{"compound": "4H-silicon carbide", "system": "substitutional Ti on the Si site paired with substitutional O on the C site (TiSi–OC), energetically preferred configuration in each charge state", "method": "DD-r2SCAN", "remark": "not checked against measurements", "double donor level (+2/+1) above Ev [eV]": 1.69, "pressure derivative of the (+2/+1) level position above the valence-band maximum [meV/GPa]": 8, "pressure dependence of the (+2/+1) level depth below EC, d(EC − ET)/dP [meV/GPa]": -5}
{"compound": "monoclinic hafnium dioxide", "space_group": "P21/c", "system": "substitutional Nb on the Hf site paired with substitutional La on the Hf site (NbHf–LaHf), energetically preferred configuration in each charge state", "method": "DD-r2SCAN", "remark": "its two charges lie on unlike sites or axes; not checked against measurements", "acceptor level (0/-1) above Ev [eV]": 4.40, "pressure derivative of the (0/-1) level position above the valence-band maximum [meV/GPa]": 16, "pressure dependence of the (0/-1) level depth below EC, d(EC − ET)/dP [meV/GPa]": -8}
{"compound": "corundum (aluminium oxide)", "system": "substitutional Zr on the Al site paired with substitutional La on the Al site (ZrAl–LaAl), energetically preferred configuration in each charge state", "method": "r2SCAN", "remark": "not checked against measurements", "donor level (+1/0) above Ev [eV]": 5.31, "pressure derivative of the (+1/0) level position above the valence-band maximum [meV/GPa]": 11, "pressure dependence of the (+1/0) level depth below EC, d(EC − ET)/dP [meV/GPa]": 38}